Calculated properties

We ran dielectric-dependent r2SCAN hybrid on r2SCAN geometries on interstitial C at the core of the basal 90° Shockley partial dislocation with Si core atoms in SiC (silicon carbide) in P63mc (4H polytype, Burgers vector 1/3⟨1-100⟩, line along ⟨11-20⟩, glide plane (0001), core structure: glide set, with the single-period reconstruction, one defect per 12.3 Å of line) (remark: the same calculation in r2SCAN missed its lab check in Si; may include the metastable core's own relaxation) and found that its binding energy to the dislocation in charge state 0 (positive = attractive) is 3.88 eV.